According to transition-state theory on optB88-vdW//r2SCAN+rVV10, the reaction O-H* + Hf(MeCp)2Me(OMe) → O-Hf(MeCp)2Me* + MeOH (Hf(MeCp)2Me(OMe) = methoxo(methyl)bis(methylcyclopentadienyl)hafnium) at a full inhibitor layer of ethanol (bound by EtOH + OH* → C2H5O* + H2O; 5.9 per nm²) on amorphous HfO2 film surface with an areal OH density of 6.7/nm² (1.19 nm² periodic slab, gas held at 10 Pa) (remark: not checked against measurements; a surface atom is drawn up, over an unknown barrier; an unconfirmed saddle; one patch of a glass that a learned potential made; with estimated vibrations) has a Arrhenius activation energy of the reaction from the adsorbed state (250 °C) of 2.84 eV, a log10 of the rate constant of the reaction from the adsorbed state in s⁻¹ (250 °C) of -16.5, a log10 of the reverse rate constant in s⁻¹ (250 °C) of 4.3 and a log10 of the reaction probability per collision (250 °C) of -25.4.